DFT results

| crystal | symmetry | functional | result |
|---|---|---|---|
| intermetallic Ta4NiAl | P4/mcc | DFT (r2SCAN) | C11 335 GPa; C12 156 GPa; C13 116 GPa; C33 390 GPa; C44 122 GPa; C66 126 GPa |
| intermetallic CaLa4Y2 | R-3m | DFT (r2SCAN) | C11 55.5 GPa; C12 12.0 GPa; C13 9.3 GPa; C33 55.8 GPa; C44 16.2 GPa; C14 8.7 GPa |
| intermetallic Sr13Ni2 | P-1 | DFT (r2SCAN) | C44 11.5 GPa; C55 8.5 GPa; C66 8.5 GPa; C14 1.0 GPa; C15 2.4 GPa; C16 -2.5 GPa |
| C3H10Cu2N14 | P-1 | r2SCAN+rVV10 | C11 27.6 GPa; C12 13.6 GPa; C13 12.4 GPa; C22 27.6 GPa; C23 12.0 GPa; C33 30.2 GPa |